Calculated properties

[r2SCAN] Mg2CuZn2 (Cmc21): imaginary part of the dielectric constant due to interband transitions at 0.5 eV = 71, imaginary part of the dielectric constant due to interband transitions at 0.75 eV = 75, imaginary part of the dielectric constant due to interband transitions at 1 eV = 62, imaginary part of the dielectric constant due to interband transitions at 1.25 eV = 64, imaginary part of the dielectric constant due to interband transitions at 1.5 eV = 54, imaginary part of the dielectric constant due to interband transitions at 2 eV = 20
[r2SCAN] SrCa5Mg3 (P63/mcm): imaginary part of the dielectric constant due to interband transitions at 0.5 eV = 101, imaginary part of the dielectric constant due to interband transitions at 0.75 eV = 37, imaginary part of the dielectric constant due to interband transitions at 1 eV = 17, imaginary part of the dielectric constant due to interband transitions at 1.25 eV = 11, imaginary part of the dielectric constant due to interband transitions at 1.5 eV = 7.2, imaginary part of the dielectric constant due to interband transitions at 2 eV = 3.6
[r2SCAN] HfRhSi (Pnma): imaginary part of the dielectric constant due to interband transitions at 3 eV = 15, imaginary part of the dielectric constant due to interband transitions at 5 eV = 8.4
[r2SCAN] Sr2Mg3In (R-3m): imaginary part of the dielectric constant due to interband transitions at 0.5 eV = 83, imaginary part of the dielectric constant due to interband transitions at 0.75 eV = 55, imaginary part of the dielectric constant due to interband transitions at 1 eV = 32, imaginary part of the dielectric constant due to interband transitions at 1.25 eV = 19, imaginary part of the dielectric constant due to interband transitions at 1.5 eV = 15, imaginary part of the dielectric constant due to interband transitions at 2 eV = 10
[r2SCAN] Ca4Pd3Pt (P4/mmm): imaginary part of the dielectric constant due to interband transitions at 3 eV = 5.2, imaginary part of the dielectric constant due to interband transitions at 5 eV = 3.5
[r2SCAN] Sc3Co2Si4 (C2/m): imaginary part of the dielectric constant due to interband transitions at 0.5 eV = 53, imaginary part of the dielectric constant due to interband transitions at 0.75 eV = 37, imaginary part of the dielectric constant due to interband transitions at 1 eV = 29, imaginary part of the dielectric constant due to interband transitions at 1.25 eV = 24, imaginary part of the dielectric constant due to interband transitions at 1.5 eV = 21, imaginary part of the dielectric constant due to interband transitions at 2 eV = 18
[r2SCAN+rVV10] AgTeBr4 (Cccm): imaginary part of the dielectric constant due to interband transitions at 3 eV = 2.5, imaginary part of the dielectric constant due to interband transitions at 5 eV = 2.6
[r2SCAN] Ni5GaBi (P4/mmm): imaginary part of the dielectric constant due to interband transitions at 3 eV = 10, imaginary part of the dielectric constant due to interband transitions at 5 eV = 8.6
[r2SCAN] Zr2FeAu (P4/mmm): imaginary part of the dielectric constant due to interband transitions at 0.5 eV = 79, imaginary part of the dielectric constant due to interband transitions at 0.75 eV = 55, imaginary part of the dielectric constant due to interband transitions at 1 eV = 31, imaginary part of the dielectric constant due to interband transitions at 1.25 eV = 26, imaginary part of the dielectric constant due to interband transitions at 1.5 eV = 19, imaginary part of the dielectric constant due to interband transitions at 2 eV = 16
[r2SCAN] Hf3Mn2In (P4/mmm): imaginary part of the dielectric constant due to interband transitions at 0.5 eV = 16, imaginary part of the dielectric constant due to interband transitions at 0.75 eV = 30, imaginary part of the dielectric constant due to interband transitions at 1 eV = 21, imaginary part of the dielectric constant due to interband transitions at 1.25 eV = 22, imaginary part of the dielectric constant due to interband transitions at 1.5 eV = 20, imaginary part of the dielectric constant due to interband transitions at 2 eV = 23
[r2SCAN] La2PtAg (P21/m): imaginary part of the dielectric constant due to interband transitions at 0.5 eV = 57, imaginary part of the dielectric constant due to interband transitions at 0.75 eV = 35, imaginary part of the dielectric constant due to interband transitions at 1 eV = 26, imaginary part of the dielectric constant due to interband transitions at 1.25 eV = 21, imaginary part of the dielectric constant due to interband transitions at 1.5 eV = 17, imaginary part of the dielectric constant due to interband transitions at 2 eV = 10
[r2SCAN] VCrC2 (R-3m): imaginary part of the dielectric constant due to interband transitions at 0.5 eV = 46, imaginary part of the dielectric constant due to interband transitions at 0.75 eV = 47, imaginary part of the dielectric constant due to interband transitions at 1 eV = 40, imaginary part of the dielectric constant due to interband transitions at 1.25 eV = 32, imaginary part of the dielectric constant due to interband transitions at 1.5 eV = 30, imaginary part of the dielectric constant due to interband transitions at 2 eV = 29
[r2SCAN] Y2HfCo (Pnma): imaginary part of the dielectric constant due to interband transitions at 3 eV = 16, imaginary part of the dielectric constant due to interband transitions at 5 eV = 5.8
[r2SCAN] Sr2AgGa (P4/mmm): imaginary part of the dielectric constant due to interband transitions at 3 eV = 5.5, imaginary part of the dielectric constant due to interband transitions at 5 eV = 3.9
[r2SCAN+rVV10] FeN2Se2 (C2/m): imaginary part of the dielectric constant due to interband transitions at 0.5 eV = 8.0, imaginary part of the dielectric constant due to interband transitions at 0.75 eV = 8.3, imaginary part of the dielectric constant due to interband transitions at 1 eV = 13, imaginary part of the dielectric constant due to interband transitions at 1.25 eV = 8.5, imaginary part of the dielectric constant due to interband transitions at 1.5 eV = 9.7, imaginary part of the dielectric constant due to interband transitions at 2 eV = 7.4
[r2SCAN] ScPdAgAl (F-43m): imaginary part of the dielectric constant due to interband transitions at 0.5 eV = 68, imaginary part of the dielectric constant due to interband transitions at 0.75 eV = 32, imaginary part of the dielectric constant due to interband transitions at 1 eV = 17, imaginary part of the dielectric constant due to interband transitions at 1.25 eV = 35, imaginary part of the dielectric constant due to interband transitions at 1.5 eV = 19, imaginary part of the dielectric constant due to interband transitions at 2 eV = 7.0